YCr (P4/nmm, #129); r2SCAN meta-GGA; magnetic moment 0.26 μB per atom
CaYFe₂Ge₂Si₂ (Amm2, #38); r2SCAN meta-GGA; magnetic moment 0.00 μB per atom
RhSiSe₃Cl (C2/m, #12); r2SCAN+rVV10; magnetic moment 0.00 μB per atom
Ta₂Fe₃Co (R3̄m, #166); r2SCAN meta-GGA (remark: the magnetic order is undecided); magnetic moment 0.00 μB per atom
YRhGaSb₃ (P3̄m1, #164); r2SCAN+rVV10; magnetic moment 0.00 μB per atom
MoAsO4 (P21/c); r2SCAN+U; magnetic moment 0.00 μB per atom
Ag₃B₂ (P1̄, #2); r2SCAN meta-GGA; magnetic moment 0.00 μB per atom
Ba₂Hg₆Sc₃CrOs₄O₂₄ (R3̄, #148); r2SCAN+rVV10; magnetic moment 0.07 μB per atom